## elementary step Mo((CH3)3CN)2(N(CH3)2)2(ads) → Mo((CH3)3CN)2(N(CH3)2)(ads) + N(CH3)2(ads) on CH3-precovered Mo(321) (5.4 CH3 nm⁻²), 1.67 nm² cell
rev-vdW-DF2 results
remark: this method missed its lab check on clean surfaces' barriers; the barrier may be far too high, as the path may not begin at the reactant's lowest pose; the saddle has no imaginary mode on a rigid slab; the layer rearranges into a higher form than its reference, and a lower one may exist; the search may have missed a lower arrangement of the layer
energy of the transition state relative to the gas-phase reactant: -0.89 eV
energy of the transition state less that on the clean surface, both relative to the gas: 3.54 eV

## hydroxylated wurtzite ZnO(0001), with 5.6 bridging OH per nm², surface O atom (bonded to 2 H and Zn; donating an H bond to I, donating an H bond to O; 0.6 Å above the adsorbate-free surface's top heavy atom) beside reacted SiH2I2 (split into SiH2 (on O) and 2 × I (on Zn)), coverage 0.92 per nm²
PBEsol ΔSCF on r2SCAN+rVV10 geometries results
remark: its lab check passed, but had no case like this; the slab has an unscreened polarization field; the slab's own field lowers the top's lines by roughly 0.2 eV against the substrate's; other products may be lower
core-level O 1s binding energy (from the vacuum level of the adsorbate-free surface, calibrated to one measured line): 536.33 eV
core-level O 1s binding-energy shift (relative to the substrate's own line): 2.81 eV

## OH/H-terminated Si(100)-(2×1) (one of each per dimer, all OH on the same side of the dimer row), C atom (in a molecule with no bond to the surface; bonded to 3 H and Si; one of 3 alike) of intact adsorbed SiMe3(OEt), coverage 0.85 per nm²
r2SCAN+rVV10 results
remark: the surface is metastable, as it has a lower form
bond length C-H: 1.09 Å
bond length C-Si: 1.86 Å
height above the adsorbate-free surface's top heavy atom: 3.2 Å

## A-lanthanum oxide, hafnium–hafnium defect pair (HfLa–HfLa), charge 0, on the O site with 4 La at 2.37 to 2.45 Å, atom: Hf with 5 O at 2.06 to 2.13 Å, part of the defect
HSE06 ΔSCF on r2SCAN geometries results
remark: such values missed their lab check, which had only other elements; the frozen core may make Hf's shifts 10 to 20% too large
core-level Hf 4f binding-energy shift (relative to Hf on La's site at charge +1): -1.25 eV

## low-cristobalite SiO2(101) carrying 4.9 single (Q³) SiOH groups per 100 Å², reaction O-Si(SiCl3)(OH)2* + H2O → O-Si(OH)3* + SiHCl3 (co-reactant's ligand exchange; following O-H* + Si2Cl6 → O-Si(SiCl3)Cl2* + HCl and then O-Si(SiCl3)Cl2* + H2O → O-Si(SiCl3)Cl(OH)* + HCl and then O-Si(SiCl3)Cl(OH)* + H2O → O-Si(SiCl3)(OH)2* + HCl; the grafted Si is bonded to one O of the surface; SiCl3 = trichlorosilyl), 1.63 nm² cell
RPBE//r2SCAN+rVV10 results
remark: not checked against measurements
adsorption energy before reaction (negative if bound): -0.44 eV
reaction energy (from the separated reactants to the separated products): -1.07 eV
reaction energy (from the separated reactants to the separated products, at the best site found): -1.12 eV
reaction energy (from the separated reactants to the adsorbed products, before desorption): -0.81 eV
desorption energy of the gaseous product: -0.26 eV

## distorted cubic TaN(100) without adsorbates, Si atom (bonded to 2 H and 2 Cl, and to N of the surface) of intact adsorbed SiH2Cl2, coverage 0.65 per nm²
r2SCAN+rVV10 results
remark: the thin slab distorts; the surface is metastable, as it has a lower form; at best metastable, as a reacted form is lower
bond length Si-H: 1.47 Å
shortest bond length Si-Cl: 2.36 Å
longest bond length Si-Cl: 2.37 Å
bond length Si-N (to the surface): 1.75 Å
height above the adsorbate-free surface's top heavy atom: 2.1 Å

## wurtzite gallium nitride in P63mc, no. 186, manganese–fluorine defect pair (Mn_{Ga}–F_{i}), charge +1, spin 1, about Cs symmetry, nucleus: Ga with 4 N at 1.92 to 1.97 Å, 3.22 Å from the atom with the most spin, mean of 2 alike
PBEsol on HSE06 geometries results
remark: may be spin-contaminated; the isotropic part lacks core polarization
isotropic ⁶⁹Ga hyperfine coupling a: 21.1 MHz
axial ⁶⁹Ga hyperfine coupling b (A∥ = a + 2b): 1.34 MHz

## amorphous In-Ga-Zn-O (In:Ga:Zn = 2:3:1), O atom (neighbours Ga at 1.87 Å (which has 4 O), In at 2.25 Å (5 O), In at 2.25 Å (5 O), In at 2.41 Å (6 O)), defect-free, quenched sample 5, 1 eV broadening, energy scale calibrated to ZnO's measured peak
LAK with a full core hole on r2SCAN geometries results
remark: such values missed their lab check; a learned potential made the glass
onset of the O K-edge absorption (where the cross-section reaches 0.25 Mb): 531.73 eV
centroid of the O K-edge absorption (over 528 to 548 eV): 538.41 eV
peak energy of the O K-edge absorption (1st of 4 peaks): 533.1 eV
peak energy of the O K-edge absorption (2nd of 4 peaks): 536.0 eV
peak energy of the O K-edge absorption (3rd of 4 peaks): 540.7 eV
peak energy of the O K-edge absorption (4th of 4 peaks): 544.0 eV